DFT results

Formula  Space group  System  Method  Remark  Energy measured from that of the C222 ordering with an unlike-pair fraction of 67% [meV atom⁻¹]
TiSi2O6  C222  P2 order with 33% unlike pairs  SCAN  doubtful: it includes the strain energy of another functional's geometry  13.05